Simulation summary

| compound | space group | case | functional | remark | result |
|---|---|---|---|---|---|
| Zn3SeTe2 | P3m1 | - | LDA | - | elastic constant C33 101.5 GPa; elastic constant C44 20.71 GPa; Poisson's ratio (Hill average) 0.323; longitudinal speed of sound in a polycrystal 3.990 km/s; transverse speed of sound in a polycrystal 2.040 km/s; elastic Debye temperature 229.9 K |
| hafnium zirconium vanadium nitride HfZrVN3 | P3m1 | - | r2SCAN | doubtful | volume 10.8 Å³ per atom |
| intermetallic Mn6FePd | Pm-3 | - | PBE | not the ground state | density 8.866 g/cm³; mean distance to the nearest neighbour 2.219 Å; lattice constant a 4.516 Å; mean distance from the Pd site to its 12 nearest neighbours 2.557 Å |
| Cu3Sn | P-6m2 | on the lattice of Au3Sn | r2SCAN | - | density of states within about 0.2 eV of the Fermi level 0.344 states/eV per atom |